Mg₄YS₅ (I4/mmm) was studied in DFT (r2SCAN), where its ⟨V_Bader⟩(Y) equals 14.4 Å³, its ⟨V_Bader⟩(Mg) equals 5.8 Å³ and its ⟨V_Bader⟩(S) equals 29.7 Å³.
Au₂Ba₆S (Pnnm) was studied in DFT (r2SCAN), where its ⟨V_Bader⟩(Ba) equals 46.5 Å³, its ⟨V_Bader⟩(Au) equals 57.2 Å³ and its ⟨V_Bader⟩(S) equals 38.3 Å³.
Ir₆YSi₄ (P6̄m2) was studied in DFT (r2SCAN), where its ⟨V_Bader⟩(Y) equals 13.7 Å³, its ⟨V_Bader⟩(Ir) equals 18.7 Å³ and its ⟨V_Bader⟩(Si) equals 8.9 Å³.
FrKAu2 (Amm2) was studied in DFT (r2SCAN), where its ⟨V_Bader⟩(Fr) equals 44.6 Å³, its ⟨V_Bader⟩(K) equals 24.5 Å³ and its ⟨V_Bader⟩(Au) equals 40.6 Å³.
TiP3O9 (Cc) was studied in r2SCAN+U, where its ⟨V_Bader⟩(Ti) equals 8.2 Å³, its ⟨V_Bader⟩(P) equals 2.8 Å³ and its ⟨V_Bader⟩(O) equals 16.3 Å³.
Co₅La₁₂Ge (Immm) was studied in DFT (r2SCAN), where its ⟨V_Bader⟩(La) equals 28.2 Å³, its ⟨V_Bader⟩(Co) equals 23.3 Å³ and its ⟨V_Bader⟩(Ge) equals 39.4 Å³.
Ni₂CaP₄ (Fddd) was studied in DFT (r2SCAN), where its ⟨V_Bader⟩(Ca) equals 13.9 Å³, its ⟨V_Bader⟩(Ni) equals 13.2 Å³ and its ⟨V_Bader⟩(P) equals 18.2 Å³.
SnNi₂Y₄Ge₄ (C2/m) was studied in DFT (r2SCAN), where its ⟨V_Bader⟩(Y) equals 16.0 Å³, its ⟨V_Bader⟩(Ni) equals 15.8 Å³, its ⟨V_Bader⟩(Sn) equals 30.6 Å³ and its ⟨V_Bader⟩(Ge) equals 23.3 Å³.
Within DFT (r2SCAN), Rh₅TaHf₂ (Pbam) is found to have a ⟨V_Bader⟩(Hf) of 12.2 Å³, a ⟨V_Bader⟩(Ta) of 12.8 Å³ and a ⟨V_Bader⟩(Rh) of 17.9 Å³.
Li5NbO5 (C2/c) was studied in DFT (r2SCAN), where its ⟨V_Bader⟩(Li) equals 3.1 Å³, its ⟨V_Bader⟩(Nb) equals 10.4 Å³ and its ⟨V_Bader⟩(O) equals 17.3 Å³.
Sr2Pd2In (Immm) was studied in DFT (r2SCAN), where its ⟨V_Bader⟩(Sr) equals 20.6 Å³, its ⟨V_Bader⟩(Pd) equals 28.9 Å³ and its ⟨V_Bader⟩(In) equals 30.2 Å³.
Ta4NbGe3 (I4/mcm) was studied in DFT (r2SCAN), where its ⟨V_Bader⟩(Ta) equals 15.9 Å³, its ⟨V_Bader⟩(Nb) equals 14.6 Å³ and its ⟨V_Bader⟩(Ge) equals 17.8 Å³.
Within r2SCAN+rVV10, Sr2Pt2Bi3 (C2/m) is found to have a ⟨V_Bader⟩(Sr) of 19.9 Å³, a ⟨V_Bader⟩(Pt) of 28.9 Å³ and a ⟨V_Bader⟩(Bi) of 30.5 Å³.
CuNi₁₄Cr (P4/mmm) was studied in DFT (r2SCAN), where its ⟨V_Bader⟩(Cr) equals 9.7 Å³, its ⟨V_Bader⟩(Ni) equals 10.8 Å³ and its ⟨V_Bader⟩(Cu) equals 10.5 Å³.
Within DFT (r2SCAN), PdNiLa₂N (P4/mmm) is found to have a ⟨V_Bader⟩(La) of 21.4 Å³, a ⟨V_Bader⟩(Ni) of 16.2 Å³, a ⟨V_Bader⟩(Pd) of 27.8 Å³ and a ⟨V_Bader⟩(N) of 12.0 Å³.
C₂₈H₁₆Br₄N₄ (P1̄) was studied in r2SCAN+rVV10, where its ⟨V_Bader⟩(C) equals 10.5 Å³, its ⟨V_Bader⟩(H) equals 6.6 Å³, its ⟨V_Bader⟩(N) equals 15.6 Å³ and its ⟨V_Bader⟩(Br) equals 33.4 Å³.
CaLaCrWO6 (Pc) was studied in r2SCAN+U, where its ⟨V_Bader⟩(Ca) equals 11.6 Å³, its ⟨V_Bader⟩(La) equals 17.2 Å³, its ⟨V_Bader⟩(Cr) equals 7.5 Å³, its ⟨V_Bader⟩(W) equals 10.7 Å³ and its ⟨V_Bader⟩(O) equals 12.2 Å³.
cubic double perovskite barium zinc tungstate was studied in DFT (r2SCAN), where its ⟨V_Bader⟩(Ba) equals 21.1 Å³, its ⟨V_Bader⟩(Zn) equals 8.8 Å³, its ⟨V_Bader⟩(W) equals 8.5 Å³ and its ⟨V_Bader⟩(O) equals 12.4 Å³.
Al₂ZnCu₄Zr (R3̄m) was studied in DFT (r2SCAN), where its ⟨V_Bader⟩(Zr) equals 14.4 Å³, its ⟨V_Bader⟩(Cu) equals 16.9 Å³, its ⟨V_Bader⟩(Zn) equals 12.3 Å³ and its ⟨V_Bader⟩(Al) equals 9.1 Å³.
Within DFT (r2SCAN), Rh₅Nb₂Ta (Pbam) is found to have a ⟨V_Bader⟩(Ta) of 13.3 Å³, a ⟨V_Bader⟩(Nb) of 12.7 Å³ and a ⟨V_Bader⟩(Rh) of 16.7 Å³.
Within r2SCAN+rVV10, C₂₀H₁₃N₃S (P1̄) is found to have a ⟨V_Bader⟩(C) of 10.7 Å³, a ⟨V_Bader⟩(H) of 6.7 Å³, a ⟨V_Bader⟩(N) of 13.4 Å³ and a ⟨V_Bader⟩(S) of 26.9 Å³.
Within r2SCAN+U, MnCs₃F₆ (I4/mmm) is found to have a ⟨V_Bader⟩(Cs) of 35.5 Å³, a ⟨V_Bader⟩(Mn) of 7.5 Å³ and a ⟨V_Bader⟩(F) of 16.4 Å³.
Within r2SCAN+rVV10, SrPtTe (P63/mmc) is found to have a ⟨V_Bader⟩(Sr) of 18.7 Å³, a ⟨V_Bader⟩(Pt) of 28.8 Å³ and a ⟨V_Bader⟩(Te) of 30.7 Å³.
Within DFT (r2SCAN), GaMn₆YGe₅ (P6̄m2) is found to have a ⟨V_Bader⟩(Y) of 14.5 Å³, a ⟨V_Bader⟩(Mn) of 12.4 Å³, a ⟨V_Bader⟩(Ga) of 15.6 Å³ and a ⟨V_Bader⟩(Ge) of 18.9 Å³.
Zn₄RuTi₅ (P4/mmm) was studied in DFT (r2SCAN), where its ⟨V_Bader⟩(Ti) equals 11.3 Å³, its ⟨V_Bader⟩(Ru) equals 21.1 Å³ and its ⟨V_Bader⟩(Zn) equals 18.2 Å³.
ScAsS (P4/nmm) was studied in DFT (r2SCAN), where its ⟨V_Bader⟩(Sc) equals 10.4 Å³, its ⟨V_Bader⟩(As) equals 20.6 Å³ and its ⟨V_Bader⟩(S) equals 23.5 Å³.
Within DFT (r2SCAN), Sn₂InAu₂ (P2₁/m) is found to have a ⟨V_Bader⟩(Au) of 25.0 Å³, a ⟨V_Bader⟩(In) of 19.4 Å³ and a ⟨V_Bader⟩(Sn) of 24.4 Å³.
USm₂N₄ (Pbam) was studied in DFT (r2SCAN), where its ⟨V_Bader⟩(Sm) equals 16.1 Å³, its ⟨V_Bader⟩(U) equals 15.1 Å³ and its ⟨V_Bader⟩(N) equals 14.3 Å³.
Within r2SCAN+rVV10, C₁₄H₁₈Cl₂N₂O₂Pd (P2₁/c) is found to have a ⟨V_Bader⟩(N) of 11.1 Å³, a ⟨V_Bader⟩(H) of 5.9 Å³, a ⟨V_Bader⟩(Pd) of 19.3 Å³, a ⟨V_Bader⟩(C) of 10.1 Å³, a ⟨V_Bader⟩(O) of 14.7 Å³ and a ⟨V_Bader⟩(Cl) of 29.3 Å³.
Ga₆Cu₃Ca₂ (P6̄2m) was studied in DFT (r2SCAN), where its ⟨V_Bader⟩(Ca) equals 13.9 Å³, its ⟨V_Bader⟩(Cu) equals 18.4 Å³ and its ⟨V_Bader⟩(Ga) equals 19.3 Å³.
OsTl₆F₁₂ (P1̄) was studied in DFT (r2SCAN), where its ⟨V_Bader⟩(Tl) equals 28.5 Å³, its ⟨V_Bader⟩(Os) equals 12.3 Å³ and its ⟨V_Bader⟩(F) equals 15.6 Å³.
Within r2SCAN+rVV10, C19H19NO (Cc) is found to have a ⟨V_Bader⟩(C) of 9.4 Å³, a ⟨V_Bader⟩(H) of 6.7 Å³, a ⟨V_Bader⟩(O) of 11.8 Å³ and a ⟨V_Bader⟩(N) of 16.9 Å³.